Computed values

fcc In / LDA+SOC / near-Fermi-level density of states (DOS, window half-width ≈ 0.2 eV) 0.462 states/eV per atom
B2 RhAl (Pm-3m) / r2SCAN / near-Fermi-level density of states (DOS, window half-width ≈ 0.2 eV) 0.254 states/eV per atom / mean Fermi speed 5.996 10⁵ m/s
Zr3Ti3In2C2 (P-4m2) / LAK / near-Fermi-level density of states (DOS, window half-width ≈ 0.2 eV) 0.577 states/eV per atom
antiperovskite Gd3AlC, (001)-plane biaxial strain: +1% / revPBE / near-Fermi-level density of states (DOS, window half-width ≈ 0.2 eV) 0.512 states/eV per atom / DOS spin polarization near EF -27.45 % / maximum local spin moment 7.211 Bohr magnetons
Au2Ga2SSe3 (P3m1), keeping the In2Ga2SSe3 lattice / PBE+D3(BJ) / near-Fermi-level density of states (DOS, window half-width ≈ 0.2 eV) 0.553 states/eV per atom
NiAl2 (I4/mmm), shear strain of +6.75% between the [001] and [100] directions / PW91 / near-Fermi-level density of states (DOS, window half-width ≈ 0.2 eV) 0.276 states/eV per atom / mean Fermi speed 7.733 10⁵ m/s / energy relative to the unstrained structure 21.50 meV per atom / τ 7.384 GPa
MoReS2Se2 (P-6m2) / PBE+D3(BJ) / near-Fermi-level density of states (DOS, window half-width ≈ 0.2 eV) 0.386 states/eV per atom
NaCl-type YSb, keeping the YBi lattice / PBEsol / near-Fermi-level density of states (DOS, window half-width ≈ 0.2 eV) 0.146 states/eV per atom
InGaN2 (P4/mmm) / PBEsol+D3(BJ) (remark: doubtful) / near-Fermi-level density of states (DOS, window half-width ≈ 0.2 eV) 0.098 states/eV per atom
Mo (Im-3m) / PBE / near-Fermi-level density of states (DOS, window half-width ≈ 0.2 eV) 0.628 states/eV per atom / mean Fermi speed 7.780 10⁵ m/s / G_VRH 121.4 GPa / polycrystalline Young's modulus (Hill) 316.1 GPa / elastic stiffness coefficient c11 469.1 GPa / elastic stiffness coefficient c12 163.7 GPa [experiment: shear modulus 120 GPa (polycrystal, arc-cast), Young's modulus 343 GPa (298 K, wire), C11 460 GPa (bcc, single crystal, 298 K), C12 176 GPa (bcc)]
MnP-type PdGe / LDA (VWN)+SOC / near-Fermi-level density of states (DOS, window half-width ≈ 0.2 eV) 0.253 states/eV per atom
LiCuSn2 (P-3m1) / PBEsol / near-Fermi-level density of states (DOS, window half-width ≈ 0.2 eV) 0.346 states/eV per atom / mean Fermi speed 9.208 10⁵ m/s
Ru4Ir (Cm), ε_[010] = +1.5%, uniaxial / PBE / near-Fermi-level density of states (DOS, window half-width ≈ 0.2 eV) 0.789 states/eV per atom
α-Y, ε_[11-20] = +0.75%, uniaxial / LDA (VWN) / near-Fermi-level density of states (DOS, window half-width ≈ 0.2 eV) 2.014 states/eV per atom / mean Fermi speed 2.550 10⁵ m/s
TiPdZn2 (Fm-3m) / PBEsol / near-Fermi-level density of states (DOS, window half-width ≈ 0.2 eV) 0.502 states/eV per atom / mean Fermi speed 3.147 10⁵ m/s
Cu2Al3 (Immm) / PBE+D3(BJ) / near-Fermi-level density of states (DOS, window half-width ≈ 0.2 eV) 0.349 states/eV per atom
nickeline (NiAs) (P63/mmc), on the lattice of MnAs / r2SCAN / near-Fermi-level density of states (DOS, window half-width ≈ 0.2 eV) 0.630 states/eV per atom / mean Fermi speed 5.332 10⁵ m/s / maximum local spin moment 0.000 Bohr magnetons
AgCuAl4 (P4/mmm) / LAK / near-Fermi-level density of states (DOS, window half-width ≈ 0.2 eV) 0.271 states/eV per atom
TiSSe (P63mc) / rSCAN / near-Fermi-level density of states (DOS, window half-width ≈ 0.2 eV) 0.206 states/eV per atom
CuSn2Sb2 (P-3m1), at 2 GPa / PBEsol / near-Fermi-level density of states (DOS, window half-width ≈ 0.2 eV) 0.495 states/eV per atom
RuNi (R-3m), (0001)-plane biaxial strain: +2% / PBEsol / near-Fermi-level density of states (DOS, window half-width ≈ 0.2 eV) 1.377 states/eV per atom / mean Fermi speed 3.637 10⁵ m/s / energy relative to the unstrained structure 17.10 meV per atom / mean in-plane stress σ∥ (positive = tensile) 11.11 GPa
TaZr2NbSi4 (Pmmm) / LDA / near-Fermi-level density of states (DOS, window half-width ≈ 0.2 eV) 0.539 states/eV per atom
TiAs (F-43m) / r2SCAN / near-Fermi-level density of states (DOS, window half-width ≈ 0.2 eV) 0.887 states/eV per atom / mean Fermi speed 3.102 10⁵ m/s / G_VRH 6.95 GPa / polycrystalline Young's modulus (Hill) 20.27 GPa / structural energy difference relative to the P63/mmc form 617.7 meV per atom / VRH Poisson's ratio 0.458
Co2Si (Fm-3m) / PBEsol / near-Fermi-level density of states (DOS, window half-width ≈ 0.2 eV) 1.423 states/eV per atom / mean Fermi speed 2.963 10⁵ m/s / DOS spin polarization near EF -40.92 % / maximum local spin moment 0.286 Bohr magnetons
MnFePdNi5 (P4/mmm), (100)-plane biaxial strain: +0.8% / PBEsol / near-Fermi-level density of states (DOS, window half-width ≈ 0.2 eV) 0.704 states/eV per atom / DOS spin polarization near EF -39.74 % / maximum local spin moment 3.464 Bohr magnetons / energy relative to the unstrained structure 1.243 meV per atom / mean in-plane stress σ∥ (positive = tensile) 2.154 GPa
SnSSe (R3m), keeping the MoSSe lattice / RPBE / near-Fermi-level density of states (DOS, window half-width ≈ 0.2 eV) 0.557 states/eV per atom / mean Fermi speed 7.554 10⁵ m/s
WVS2Se2 (P-6m2), +2% strain along the [1-100] axis, no transverse cell relaxation / PBE+D3(BJ) / near-Fermi-level density of states (DOS, window half-width ≈ 0.2 eV) 0.419 states/eV per atom / DOS spin polarization near EF -47.54 % / maximum local spin moment 0.683 Bohr magnetons / energy relative to the unstrained structure 4.189 meV per atom / applied uniaxial stress (σ > 0 for tension) 3.725 GPa
BaAlSn (P-6m2) / vdW-DF2 / near-Fermi-level density of states (DOS, window half-width ≈ 0.2 eV) 0.566 states/eV per atom / mean Fermi speed 5.142 10⁵ m/s
TiMoN2 (P3m1) / PBEsol / near-Fermi-level density of states (DOS, window half-width ≈ 0.2 eV) 0.432 states/eV per atom / mean Fermi speed 2.441 10⁵ m/s
LaIrGe3 (I4mm) / LDA / near-Fermi-level density of states (DOS, window half-width ≈ 0.2 eV) 0.292 states/eV per atom
ZrVN2 (P-6m2) / TPSS / near-Fermi-level density of states (DOS, window half-width ≈ 0.2 eV) 0.502 states/eV per atom
Sn2FeNbO6 (P4/mmm) / WC / near-Fermi-level density of states (DOS, window half-width ≈ 0.2 eV) 0.303 states/eV per atom / DOS spin polarization near EF -41.66 % / maximum local spin moment 3.179 Bohr magnetons